DFT results

CoFe3 (space group C2/m, monoclinic) | MEAM (force field) (remark: doubtful) | cell volume per atom: 11.6 Å³/atom
Ta5V2C6Si (space group R3m) | optB88-vdW (remark: doubtful: it includes the strain energy of another functional's geometry) | formation energy from the elements: -0.57 eV/atom
Li3CuF6 (space group P21/c, monoclinic) | HSE | net magnetization: 0.20 μB per atom
Rb2CdSeSO6 (space group R-3m, rhombohedral) | GGA-PBEsol | cell volume per atom: 16.4 Å³/atom
MgSnO2 (space group R-3m, rhombohedral), lattice fixed to that of MgZnO2 | GGA-PBEsol | near-Fermi-level density of states (DOS, window half-width ≈ 0.2 eV): 0.153 states/eV per atom | average band velocity magnitude at E_F: 3.442 10⁵ m/s
CdHgSeTe (space group R3m, rhombohedral) | GGA-PBEsol | formation energy from the elements: -0.33 eV/atom
WMoN2 (space group P-6m2, hexagonal), (0001)-plane biaxial strain: +1% | GGA-PBE | lattice strain Δd/d_0 of the (0001) planes: -0.682 %
ZnCdW2O6 (space group R32) | RPBE | near-Fermi-level density of states (DOS, window half-width ≈ 0.2 eV): 0.397 states/eV per atom
GeS, sheet | GGA-PBE | average nearest-neighbour interatomic distance: 2.424 angstrom | z_max − z_min of the atomic positions: 2.565 angstrom | length of lattice vector a: 3.652 angstrom | unit-cell parameter b: 4.475 angstrom | average of the 3 shortest interatomic distances from the S site: 2.453 angstrom
K2AgLuCl6 (space group Fm-3m, cubic), at p = 1 GPa | GGA-PBE | cell volume per atom: 28.8 Å³/atom
ZrNb3C4 (space group R-3m, rhombohedral) | GGA-PBE | length of lattice vector a: 3.206 angstrom | lattice constant c: 31.44 angstrom | volumetric mass density: 7.439 g cm⁻³ | average nearest-neighbour interatomic distance: 2.259 angstrom | minimum first-shell coordination distance d_min of Nb: 2.249 angstrom | longest Nb–X distance (X = first-shell neighbor): 2.252 angstrom
In3N2As (space group P3m1, trigonal) | GGA-PBEsol | cell volume per atom: 19.6 Å³/atom